Computed values

Si(100)-(2×1), with one Cl on each dimer atom, reaction Cl* + Si2H6 → SiH3* + SiH3Cl, 1.18 nm² cell | rev-vdW-DF2//r2SCAN+rVV10 (remark: r2SCAN+rVV10 missed its lab check on barriers; a higher saddle may lie on the way; the saddle covers only part of the step) | ΔE‡ relative to the separated reactants 2.03 eV
Ti (space group P63/mmc), Bi on Ti's site at the I2 stacking fault on (0001) | PBEsol on r2SCAN geometries (remark: not checked against measurements) | E$_{seg}$ at the site nearest the fault plane, negative for binding -0.496 eV
Ni2Si (space group Pnma), W on Ni's site, the 4c Ni site whose nearest neighbor is Si at 2.29 Å | r2SCAN + defect scattering theory (remark: not checked against measurements) | direction-averaged residual resistivity per atomic percent in the dilute limit 35.2 μΩ cm per at.% | Δρ$_{0}$,a/c in the dilute limit 29.0 μΩ cm per at.% | dilute-limit defect resistivity per at.% for current along b 36.0 μΩ cm per at.% | residual resistivity increase per at.% of defects along [001], dilute limit 40.4 μΩ cm per at.%
IGZO (space group R3m, no. 160), point defect Fe$_{\mathrm{In}}$, orientationally averaged, ordered configuration, 1×10²⁰ cm⁻³ defects in the +2 charge state with 3 unpaired electrons each, without scattering by free carriers | HSE06 (partly with r2SCAN force constants) + T-matrix and Boltzmann transport (remark: the same calculation in r2SCAN missed its lab check on dopants that give free carriers; the defect's scattering is probably a little low; leaves out scattering by the defect's spin or reorientation; the change in the bonds probably reaches beyond the atoms calculated; the real, disordered material conducts heat much less well) | lattice contribution to the thermal conductivity at 200 K 33.2 W/(m·K) | lattice contribution to the thermal conductivity at 400 K 15.2 W/(m·K) | lattice contribution to the thermal conductivity at 600 K 9.97 W/(m·K)
zinc-blende boron monophosphide (space group F-43m), Zn incorporated on the B sublattice | DD-RSH-CAM (remark: a charge may not be stable; this method missed its lab check on levels) | ZPL (e⁻ capture at q = 0) 1.40 eV
O vacancy with 2 of its neighboring O swapped for 2 N, near the a-Al$_{2}$O$_{3}$/a-InGaZn$_{4}$O$_{7}$ interface, 0.1 Å from interface 1 on the amorphous Al$_{2}$O$_{3}$ side | HISS (remark: one site in one model; a metastable level in HSE06; the defect moves or rebonds away from this site; includes a wider rearrangement of the stack; the same calculation in HSE06 missed its lab check) | thermodynamic transition level ε(+3/+2) relative to the valence band maximum of amorphous InGaZn$_{4}$O$_{7}$ 2.53 eV | thermodynamic transition level ε(+2/+1) relative to the valence band maximum of amorphous InGaZn$_{4}$O$_{7}$ 3.26 eV | thermodynamic transition level ε(+1/0) relative to the valence band maximum of amorphous InGaZn$_{4}$O$_{7}$ 1.63 eV
tantalum mononitride (space group P$\bar{6}$m2, no. 187), carbon trapped by the tantalum vacancy, C next to 1 N, host N displaced off the lattice sites, including the vacancy's formation, C taken from CH4 with release of H2, removed Ta referred to the pure element | PBEsol on rescaled r2SCAN geometries (remark: not checked against measurements) | solution energy E$_{sol}$ excluding zero-point energy 7.91 eV | solution energy E$_{sol}$ with r²SCAN ZPE 7.40 eV
OH-terminated amorphous Al$_{2}$O$_{3}$ (7.2 OH nm⁻²), reaction nPrCOOH → C4H7O2* + H* (by O-H scission; nPrCOOH = butanoic acid), 1.11 nm² surface unit cell | ωB97M-V//r2SCAN+rVV10 (remark: r2SCAN+rVV10 missed its lab check on barriers; one patch of a glass that a learned potential made; the slab has a lower form) | activation barrier from the adsorbed state 0.35 eV | ΔE‡ relative to the separated reactants -1.13 eV